compound	system	functional	remark	result
Co diffusing along the Σ11 (113)[1-10] STGB of fcc Cu	-	r²SCAN	this method missed its lab check	activation energy Q for diffusion parallel to [1-10], incl. any defect formation 1.36 eV; activation energy Q for diffusion parallel to [33-2], incl. any defect formation 1.81 eV; change in diffusion activation energy from bulk to boundary (direction of lowest activation energy) -0.62 eV; activation energy in the easiest direction minus the bulk value, plus the segregation energy -0.62 eV
amorphous Ru60Al15C25	melt-quenched	r²SCAN on PBEsol geometries	some light atoms bonded to each other; not fully relaxed; a learned potential made the glass	rough relative contribution of ruthenium to the PDOS at the Fermi level 97 %; rough relative contribution of aluminum to the PDOS at the Fermi level 1 %; rough relative contribution of carbon to the PDOS at the Fermi level 2 %